DFT results

## SiGe2N4 in P1, Al substituting for Ge (site 6 of 8), 1 in 8
PBEsol results
substitution energy: -0.71 eV

## Al₄SiO₈ in C2/m, (001) slab, 7.4 Å thin film
LDA results
ionization energy: 6.89 eV

## Ga₃AlN₄ in P-43m
GFN1-xTB (tight binding) results
Vickers hardness (empirical estimate): 8.029 GPa
longitudinal speed of sound in a polycrystal: 5.955 km/s
transverse speed of sound in a polycrystal: 3.344 km/s
elastic Debye temperature: 474.2 K

## hexagonal GaN, S substitutional on N, -0.75% (0001) epitaxial strain, dopant fraction 1/18
MACE-MPA-0 (machine-learned potential) results
substitution energy: 1.99 eV